Simulation summary

Task: estimate the RPBE//rev-vdW-DF2 result for CH$_3$NCH$_2$ on the Sc/Si-terminated ScSi(010) surface (c < a < b setting) (remark: the same calculation in rev-vdW-DF2 missed its lab check; the program warned about an electronic state).
Answer: adsorption energy (negative values indicate binding) -1.07 eV and formation energy w.r.t. CH$_4$(g) + NH$_3$(g) + H$_2$(g) 2.25 eV

Q: What does r2SCAN+rVV10 give for an antiparallel bilayer of ZrSe2 in AbC AcB stacking (sites lettered from the bottom, anions in capitals, doped by two symmetric gates, carriers at 300 K, atoms held fixed) (remark: not checked against measurements)?
A: The fraction of carriers in layer 1 from the bottom at an electron density of 0.3×10¹³ cm⁻² is 0.18, the fraction of carriers in layer 2 from the bottom at an electron density of 0.3×10¹³ cm⁻² is 0.82, the fraction of carriers in layer 1 from the bottom at an electron density of 1×10¹³ cm⁻² is 0.31, the fraction of carriers in layer 2 from the bottom at an electron density of 1×10¹³ cm⁻² is 0.69, the fraction of carriers in layer 1 from the bottom at an electron density of 3×10¹³ cm⁻² is 0.42 and the fraction of carriers in layer 2 from the bottom at an electron density of 3×10¹³ cm⁻² is 0.58.

Task: estimate the scalar-relativistic PBE0 result for an isolated pair of neutral N and Lu atoms (lowest electronic state found, relative to the separate atoms) (remark: not checked against measurements).
Answer: interatomic potential energy U(r) at r = 0.2 Å 7933.1 eV, interatomic potential energy U(r) at r = 0.25 Å 4819.5 eV, interatomic potential energy U(r) at r = 0.3 Å 3131.7 eV, interatomic potential energy U(r) at r = 0.35 Å 2103.9 eV, interatomic potential energy U(r) at r = 0.4 Å 1447.6 eV and interatomic potential energy U(r) at r = 0.45 Å 1022.6 eV

Q: What does HISS give for nitrogen substituting for oxygen in amorphous InGaZnO$_4$ with a low density of 5.24 g/cm³ (site: O, original bonds: O–Zn 1.86 Å, O–Zn 1.89 Å, O–In 2.05 Å) (remark: a learned potential made the glass; not checked against measurements, and a related check on crystals missed; a single hole may be bound too weakly; one site in one model)?
A: The trap depth E$_c$ − E$_t$ (+/0) is 1.93 eV, the trap depth E$_c$ − E$_t$ (0/-) is 0.67 eV, the trap level E$_t$ − E$_v$ (+/0) is 1.54 eV and the trap level E$_t$ − E$_v$ (0/-) is 2.80 eV.